Calculated properties

- monoclinic MgZnBe₂Te₄ (space group Pc, No. 7), carriers: holes: HSE06 hole mass in HSE06, in the lightest direction 0.39 mₑ, hole mass in HSE06, in the heaviest direction 0.99 mₑ, assured density-of-states mass of the holes in HSE06 0.50 mₑ, complexity factor of the holes in HSE06 0.9, assured complexity factor of the holes in HSE06 0.9, least vertical distance from the holes' band to the next, near its edge, in HSE06 0.06 eV
- orthorhombic magnesium silicon arsenide (space group Pna2₁, No. 33), carriers: holes: HSE06 hole mass in HSE06, in the lightest direction 0.23 mₑ, hole mass in HSE06, in the heaviest direction 1.10 mₑ, assured density-of-states mass of the holes in HSE06 0.53 mₑ, complexity factor of the holes in HSE06 1.2, assured complexity factor of the holes in HSE06 1.2, least vertical distance from the holes' band to the next, near its edge, in HSE06 0.11 eV
- orthorhombic Ag₂Al₄AsPS₄ (space group Pmc2₁, No. 26), carriers: holes: HSE06 hole mass in HSE06, in the lightest direction 0.23 mₑ, assured density-of-states mass of the holes in HSE06 1.17 mₑ, complexity factor of the holes in HSE06 2.8, assured complexity factor of the holes in HSE06 2.8, least vertical distance from the holes' band to the next, near its edge, in HSE06 0.04 eV
- Ca26ThC27Se9 (space group P-6m2), carriers: holes: HSE06 hole mass in HSE06, in the lightest direction 0.52 mₑ, assured density-of-states mass of the holes in HSE06 2.83 mₑ, complexity factor of the holes in HSE06 3.0, assured complexity factor of the holes in HSE06 2.7, least vertical distance from the holes' band to the next, near its edge, in HSE06 1.23 eV
- monoclinic MgZn₂Be₂Te₅ (space group C2, No. 5), carriers: holes: HSE06 hole mass in HSE06, in the lightest direction 0.44 mₑ, hole mass in HSE06, in the heaviest direction 0.61 mₑ, assured density-of-states mass of the holes in HSE06 0.60 mₑ, complexity factor of the holes in HSE06 1.3, assured complexity factor of the holes in HSE06 1.3, least vertical distance from the holes' band to the next, near its edge, in HSE06 0.03 eV
- triclinic Sr₁₅SnW₈O₄₀ (space group P1, No. 1), carriers: both: HSE06 hole mass in HSE06, in the lightest direction 21.08 mₑ, assured density-of-states mass of the holes in HSE06 7.19 mₑ, complexity factor of the holes in HSE06 0.2, assured complexity factor of the holes in HSE06 0.2, least vertical distance from the holes' band to the next, near its edge, in HSE06 1.27 eV
- monoclinic Ag₂BeSiSe₄ (space group Pc, No. 7), carriers: holes: HSE06 hole mass in HSE06, in the lightest direction 0.31 mₑ, hole mass in HSE06, in the heaviest direction 1.38 mₑ, assured density-of-states mass of the holes in HSE06 0.75 mₑ, complexity factor of the holes in HSE06 1.3, assured complexity factor of the holes in HSE06 1.3, least vertical distance from the holes' band to the next, near its edge, in HSE06 0.07 eV
- monoclinic CuAlTeS (space group Cc, No. 9), carriers: holes: HSE06 hole mass in HSE06, in the lightest direction 0.33 mₑ, hole mass in HSE06, in the heaviest direction 1.44 mₑ, assured density-of-states mass of the holes in HSE06 0.61 mₑ, complexity factor of the holes in HSE06 1.0, assured complexity factor of the holes in HSE06 1.0, least vertical distance from the holes' band to the next, near its edge, in HSE06 0.19 eV
- orthorhombic Mg₂₃ZnSb₄As₄N₈ (space group Amm2, No. 38), carriers: holes: HSE06 hole mass in HSE06, in the lightest direction 0.33 mₑ, hole mass in HSE06, in the heaviest direction 0.56 mₑ, assured density-of-states mass of the holes in HSE06 0.51 mₑ, complexity factor of the holes in HSE06 1.2, assured complexity factor of the holes in HSE06 1.2, least vertical distance from the holes' band to the next, near its edge, in HSE06 0.03 eV
- monoclinic MgZnAl₂GeTe₃ (space group Pc, No. 7), carriers: holes: HSE06 hole mass in HSE06, in the lightest direction 0.23 mₑ, hole mass in HSE06, in the heaviest direction 2.42 mₑ, assured density-of-states mass of the holes in HSE06 0.47 mₑ, complexity factor of the holes in HSE06 1.3, assured complexity factor of the holes in HSE06 1.3, least vertical distance from the holes' band to the next, near its edge, in HSE06 0.15 eV
- cubic lead iodide (space group Fd3̄m, No. 227), carriers: holes: HSE06 hole mass in HSE06, in the lightest direction 2.78 mₑ, hole mass in HSE06, in the heaviest direction 2.78 mₑ, assured density-of-states mass of the holes in HSE06 10.82 mₑ, complexity factor of the holes in HSE06 7.7, assured complexity factor of the holes in HSE06 7.7, least vertical distance from the holes' band to the next, near its edge, in HSE06 0.12 eV
- CH3NH3TlGe2Cl6 (space group P1), carriers: holes: HSE06 hole mass in HSE06, in the lightest direction 0.54 mₑ, hole mass in HSE06, in the heaviest direction 1.96 mₑ, assured density-of-states mass of the holes in HSE06 0.97 mₑ, complexity factor of the holes in HSE06 1.2, assured complexity factor of the holes in HSE06 1.2, least vertical distance from the holes' band to the next, near its edge, in HSE06 1.39 eV
- orthorhombic Mg₉Sb₂AsN₃ (space group Cmmm, No. 65), carriers: holes: HSE06 hole mass in HSE06, in the lightest direction 0.22 mₑ, hole mass in HSE06, in the heaviest direction 0.61 mₑ, assured density-of-states mass of the holes in HSE06 0.41 mₑ, complexity factor of the holes in HSE06 1.2, assured complexity factor of the holes in HSE06 1.2, least vertical distance from the holes' band to the next, near its edge, in HSE06 0.03 eV
- orthorhombic Be₄TeS₃ (space group Pmc2₁, No. 26), carriers: holes: HSE06 hole mass in HSE06, in the lightest direction 0.39 mₑ, hole mass in HSE06, in the heaviest direction 1.37 mₑ, assured density-of-states mass of the holes in HSE06 0.73 mₑ, complexity factor of the holes in HSE06 1.0, assured complexity factor of the holes in HSE06 1.0, least vertical distance from the holes' band to the next, near its edge, in HSE06 0.07 eV
- monoclinic Zn₄GaAlAs₂Se₄ (space group P2, No. 3), carriers: holes: HSE06 hole mass in HSE06, in the lightest direction 0.54 mₑ, hole mass in HSE06, in the heaviest direction 0.81 mₑ, assured density-of-states mass of the holes in HSE06 0.66 mₑ, complexity factor of the holes in HSE06 1.0, assured complexity factor of the holes in HSE06 1.0, least vertical distance from the holes' band to the next, near its edge, in HSE06 0.03 eV
- monoclinic Ga₃AsS₃ (space group Pc, No. 7), carriers: holes: HSE06 hole mass in HSE06, in the lightest direction 0.43 mₑ, hole mass in HSE06, in the heaviest direction 7.61 mₑ, assured density-of-states mass of the holes in HSE06 1.23 mₑ, complexity factor of the holes in HSE06 1.8, assured complexity factor of the holes in HSE06 1.7, least vertical distance from the holes' band to the next, near its edge, in HSE06 0.12 eV
- tetragonal HgAl₂Te₄ (space group I4̄2m, No. 121), carriers: holes: HSE06 hole mass in HSE06, in the lightest direction 0.38 mₑ, hole mass in HSE06, in the heaviest direction 0.69 mₑ, assured density-of-states mass of the holes in HSE06 0.38 mₑ, complexity factor of the holes in HSE06 0.8, assured complexity factor of the holes in HSE06 0.8, least vertical distance from the holes' band to the next, near its edge, in HSE06 0.14 eV
- Ga3AlN4 (space group Pmn21), carriers: holes: HSE06 hole mass in HSE06, in the lightest direction 1.32 mₑ, hole mass in HSE06, in the heaviest direction 2.50 mₑ, assured density-of-states mass of the holes in HSE06 2.23 mₑ, complexity factor of the holes in HSE06 1.6, assured complexity factor of the holes in HSE06 1.6, least vertical distance from the holes' band to the next, near its edge, in HSE06 0.01 eV
- orthorhombic IrSbS (space group Pca2₁, No. 29), carriers: holes: HSE06 hole mass in HSE06, in the lightest direction 0.68 mₑ, hole mass in HSE06, in the heaviest direction 0.87 mₑ, assured density-of-states mass of the holes in HSE06 1.35 mₑ, complexity factor of the holes in HSE06 3.2, assured complexity factor of the holes in HSE06 2.1, least vertical distance from the holes' band to the next, near its edge, in HSE06 0.08 eV
- monoclinic IrSiS (space group P2₁/c, No. 14), carriers: holes: HSE06 hole mass in HSE06, in the lightest direction 0.31 mₑ, hole mass in HSE06, in the heaviest direction 1.63 mₑ, assured density-of-states mass of the holes in HSE06 0.57 mₑ, complexity factor of the holes in HSE06 1.3, assured complexity factor of the holes in HSE06 1.3, least vertical distance from the holes' band to the next, near its edge, in HSE06 0.09 eV
- orthorhombic Li₄Ba₆Mg₂NF₁₇ (space group Cmmm, No. 65), carriers: holes: HSE06 hole mass in HSE06, in the lightest direction 0.26 mₑ, assured density-of-states mass of the holes in HSE06 3.07 mₑ, complexity factor of the holes in HSE06 12.7, assured complexity factor of the holes in HSE06 8.3, least vertical distance from the holes' band to the next, near its edge, in HSE06 0.69 eV
- orthorhombic Mg₄InPTe₄ (space group Cmc2₁, No. 36), carriers: holes: HSE06 hole mass in HSE06, in the lightest direction 0.74 mₑ, hole mass in HSE06, in the heaviest direction 1.25 mₑ, assured density-of-states mass of the holes in HSE06 1.08 mₑ, complexity factor of the holes in HSE06 1.1, assured complexity factor of the holes in HSE06 1.1, least vertical distance from the holes' band to the next, near its edge, in HSE06 0.02 eV
- CaMg2AsP (space group P2/c), carriers: holes: HSE06 hole mass in HSE06, in the lightest direction 0.23 mₑ, hole mass in HSE06, in the heaviest direction 1.05 mₑ, assured density-of-states mass of the holes in HSE06 0.52 mₑ, complexity factor of the holes in HSE06 1.2, assured complexity factor of the holes in HSE06 1.2, least vertical distance from the holes' band to the next, near its edge, in HSE06 0.07 eV
- CdZn4Be3Se8 (space group Cmm2), carriers: holes: HSE06 hole mass in HSE06, in the lightest direction 0.53 mₑ, hole mass in HSE06, in the heaviest direction 0.82 mₑ, assured density-of-states mass of the holes in HSE06 0.52 mₑ, complexity factor of the holes in HSE06 0.8, assured complexity factor of the holes in HSE06 0.8, least vertical distance from the holes' band to the next, near its edge, in HSE06 0.10 eV